Computed values

## (Ga, P) co-doped TiO2 in the α-PbO2 structure (1 Ga and 1 P on Ti sites per 8 f.u.), lowest arrangement found, stress-free
LDA results
remark: the same calculation in r2SCAN+rVV10 missed its lab check; these methods wrongly put other TiO2 phases below rutile; the α-PbO2-type cell's phonons weren't tested
total energy referenced to the rutile polymorph: -22.7 meV per formula unit

## anatase polymorph of TiO2 with 1 Bi and 1 Ta incorporated substitutionally at Ti sites for every 16 formula units, lowest arrangement found, stress-free
HSE06 on r²SCAN+rVV10 geometries results
remark: the same calculation in r2SCAN+rVV10 missed its lab check; the rutile cell can't hold a distortion that may lower it; these methods wrongly put other TiO2 phases below rutile
total energy referenced to the rutile polymorph: -78.3 meV per formula unit